Calculated properties

Task: estimate the r2SCAN on HSE06 geometries result for a Fe–Cd defect pair (FeGa–CdGa) in wurtzite GaN (charge -1, spin 5/2, about Cs symmetry, nucleus: Ga with 4 N at 1.94 to 1.95 Å, 3.19 Å from the atom with the most spin, mean of 2 alike) (remark: the isotropic part lacks core polarization; in a test radical the isotropic part was over 25% off the all-electron value).
Answer: isotropic ⁶⁹Ga hyperfine coupling a 6.68 MHz and axial ⁶⁹Ga hyperfine coupling b (A∥ = a + 2b) 0.95 MHz